reaction 5 Mo((CH3)3CN)2(N(CH3)2)2(g) + 3/2 Si2H6(g) → Mo5Si3(s) + 10 CH3C(CH2)CH3(g) + 20 HCN(g) + 59/2 H2(g)
functional: ωB97M(2) with measured sublimation enthalpies and rev-vdW-DF2's formation energy of the solid
remark: the same calculation in ωB97M-V missed its lab check
ΔH_r at 298 K: 28.58 eV

magnesium oxide (MgO) (Fm-3m), Li_{Mg}–Sc_{Mg}, charge +1, spin 1/2, about Cs symmetry, nucleus: O with 5 Mg at 2.14 to 2.21 Å and 1 Li at 2.32 Å, with the most spin
functional: DD-PBE0 on HSE06 geometries
remark: HSE06, which gave the structure, may spread the hole too far
¹⁷O Fermi contact term: -44.0 MHz
uniaxial hyperfine constant b of the oxygen-17 nucleus (A∥ = a + 2b): -115 MHz
C_Q(¹⁷O): -15.2 MHz
spin density integrated over the atom's Voronoi cell: 0.766 electrons

OH-terminated α-cristobalite SiO2(101) with 4.9 OH nm⁻² as single silanols, reaction Mg-O-H* + TiCl4 → Mg-O-TiCl3* + HCl (next cycle's ligand exchange; following O-H* + MgCp2 → O-Mg(C5H5)* + CpH and then O-Mg(C5H5)* + H2O → O-Mg(OH)* + CpH; the grafted Mg is bonded to two O and one OH of the surface), 1.63 nm² cell
functional: r2SCAN+rVV10
remark: other bonds change too; the reference surface relaxed to a lower form; the starting fragment isn't quite the equation's
vibrational zero-point contribution to the energy barrier from the adsorbed state: -0.09 eV

S-decorated regular Si-Si bond near the SiO2/Si(001) interface, 0.2 Å into the amorphous SiO2 from interface 2
functional: DFT-r2SCAN
remark: one site in one model; includes a wider rearrangement of the stack; not checked against measurements
passivation reaction energy (negative if exothermic) exchanging atoms with orthorhombic S8 (Fermi level at mid-gap of Si): 0.38 eV
passivation energy ΔE_pass with H2S as precursor and H2 as by-product (negative = exothermic), E_F at midgap of Si: 0.67 eV